{"formula": "Fr3As (francium arsenide)", "sg": "#194", "case": "(0001) face, slab thickness = 11.3 Å", "xc": "v2-sregTM", "remark": "doubtful", "WF [eV]": 1.8}
{"formula": "Co-Ni-Cu compound Co2NiCu2", "sg": "#107", "case": "(110) face, slab thickness = 5.2 Å", "xc": "vdW-DF-cx", "WF [eV]": 4.5}
{"formula": "Ta-Nb-Ru compound TaNb3Ru4", "sg": "#123", "case": "(110) face, slab thickness = 6.4 Å", "xc": "DFT-PBEsol", "WF [eV]": 4.7}
{"formula": "C3Si2W", "sg": "#119", "case": "(100) face, slab thickness = 4.7 Å", "xc": "DFT (LDA)", "electron affinity (EA) [eV]": 5.3}
{"formula": "indium(II) iodide", "sg": "#52", "case": "(001) face, slab thickness = 11.0 Å", "xc": "DFT-HSE06", "calculated VBM–CBM gap [eV]": 3.0}
{"formula": "orthorhombic CaGe2O5", "case": "bromine dopant on an oxygen site (BrO) (site 1 of 4), 1-in-20 replacement", "xc": "LAK", "calculated maximum gap around the Fermi energy [eV]": 2.747, "calculated HOMO-LUMO energy gap ΔEHL [eV]": 0.000}
{"formula": "Ir-Ni-Cu-Al compound IrNi2CuAl4", "sg": "#25", "xc": "DFT-PBEsol", "E_form [eV atom⁻¹]": -0.6}
{"formula": "InGaS2", "sg": "I4/mcm", "xc": "DFT-PBEsol", "E_form [eV atom⁻¹]": -0.5}
{"formula": "Ti-Pt-Cu compound TiPtCu4", "sg": "#216", "case": "palladium dopant on a platinum site (PdPt), 12.5% Pd substitution", "xc": "DFT-r2SCAN", "a [Å]": 6.722, "mean dopant–neighbour distance over the 16 closest atoms [Å]": 2.822, "per-atom volume change ΔV/V0 [%]": 0.075}
{"formula": "Y-Pd-Ag-Ga compound Y4PdAg2Ga", "sg": "#166", "case": "indium dopant on a gallium site (InGa), 1-in-4 replacement", "xc": "DFT (LDA)", "remark": "doubtful: it includes the strain energy of another functional's geometry", "substitutional energy [eV]": 0.2}
{"formula": "Ca2Cu4PSi3", "sg": "#99", "case": "selenium dopant on a phosphorus site (SeP), 1-in-4 replacement", "xc": "TM", "remark": "doubtful: it includes the strain energy of another functional's geometry", "substitutional energy [eV]": 0.3}
{"formula": "sodium metathioborate", "sg": "#167", "case": "arsenic dopant on a sulfur site (AsS) (2-fold site), 1-in-24 replacement", "xc": "r2SCAN+D3(BJ)", "net spin magnetic moment per cell [μB]": 1, "max. atomic spin moment ms [μB]": 0.220}
{"formula": "Nb-Co-Cu-In compound NbCoCuIn", "sg": "#216", "xc": "DFT-PBEsol", "E_form [eV atom⁻¹]": -0.1}
{"formula": "Sb3ScSe3Te3", "sg": "#8", "xc": "r2SCAN+D3(BJ)", "a [Å]": 7.112, "cell parameter along the b axis [Å]": 4.107, "c-axis lattice parameter [Å]": 20.09}
{"formula": "V-Mo compound VMo5", "sg": "#65", "case": "(100) face, slab thickness = 4.4 Å", "xc": "DFT-r2SCAN", "E_surf [J/m2]": 3.0}
{"formula": "TiMnRuSi", "sg": "F-43m", "xc": "DFT-r2SCAN", "a [Å]": 5.870}
{"formula": "PbSnSTe", "sg": "P-1", "case": "neutral H interstitial, 32-atom cell", "xc": "DFT-HSE06", "calculated maximum gap around the Fermi energy [eV]": 0.419, "calculated HOMO-LUMO energy gap ΔEHL [eV]": 0.000}
{"formula": "L12 Pd3V", "case": "(111) face, slab thickness = 6.6 Å", "xc": "r2SCAN+rVV10", "E_surf [J/m2]": 2.0}
{"formula": "La-Au-Al-Ga compound La3Au3Al5Ga", "sg": "#8", "xc": "EV93", "calculated VBM–CBM gap [eV]": 0.0}
{"formula": "YSc5S6 (yttrium scandium sulfide)", "sg": "#12", "case": "(010) face, slab thickness = 5.5 Å", "xc": "AM05", "mean density of states in a window of roughly ±0.2 eV centred on EF [states/eV per atom]": 0.456}
{"formula": "tetragonal hafnia", "case": "tungsten dopant on a hafnium site (WHf), 25% W substitution", "xc": "DFT-r2SCAN", "calculated HOMO-LUMO energy gap ΔEHL [eV]": 1.724}
{"formula": "YGaF6 (yttrium gallium fluoride)", "sg": "#225", "case": "(001) face, slab thickness = 4.1 Å", "xc": "BLYP", "electron affinity (EA) [eV]": 3.5}
{"formula": "WMoCr", "sg": "P4/nmm", "case": "(100) surface, 4.6 Å film", "xc": "DFT-HSE06", "remark": "doubtful", "mean density of states in a window of roughly ±0.2 eV centred on EF [states/eV per atom]": 0.744}
{"formula": "AlC2GeNb4", "sg": "#187", "case": "neutral niobium-on-germanium antisite defect (NbGe), 32-atom supercell, elemental reference states", "xc": "DFT-r2SCAN", "formation energy E_f [eV]": 1.8}
{"formula": "NbGa11Se18 (niobium gallium selenide)", "sg": "#1", "xc": "DFT-HSE06", "a [Å]": 8.838, "cell parameter along the b axis [Å]": 8.855, "c-axis lattice parameter [Å]": 10.94}
{"formula": "Hf2Ge", "sg": "I4/mcm", "case": "Nb substituting for Hf, 1 in 16", "xc": "DFT-PBEsol", "mean density of states in a window of roughly ±0.4 eV centred on EF [states/eV per atom]": 0.432}
{"formula": "Pb3S4SeSn2", "sg": "#44", "case": "neutral tin vacancy (VSn) (site 2 of 2), 30 atoms/cell", "xc": "DFT-r2SCAN", "remark": "doubtful", "calculated maximum gap around the Fermi energy [eV]": 0.252}
{"formula": "Mg-Cu-Zn compound MgCu3Zn2", "case": "(10-10) film, roughly 11 angstroms thick", "xc": "DFT-r2SCAN", "mean density of states in a window of roughly ±0.2 eV centred on EF [states/eV per atom]": 0.346}
{"formula": "Mo-Pd compound MoPd12", "sg": "#204", "case": "neutral molybdenum self-interstitial (Mo_i), 26 atoms/cell", "xc": "DFT-PBEsol", "mean density of states in a window of roughly ±0.4 eV centred on EF [states/eV per atom]": 0.993}
{"formula": "Ti-Mo compound TiMo3", "sg": "#65", "case": "neutral molybdenum vacancy (VMo) (next to 6 Mo and 2 Ti), 36 atoms/cell", "xc": "DFT-PBEsol", "mean density of states in a window of roughly ±0.4 eV centred on EF [states/eV per atom]": 0.935}
{"formula": "Cu2HfS3 (copper hafnium sulfide)", "sg": "#11", "case": "(100) face, slab thickness = 12.1 Å", "xc": "HSE12s+SOC", "electron affinity (EA) [eV]": 4.1}
{"formula": "Hf3Pt4Si4 (hafnium platinum silicide)", "sg": "#12", "xc": "rev-vdW-DF2", "mean density of states in a window of roughly ±0.4 eV centred on EF [states/eV per atom]": 0.313}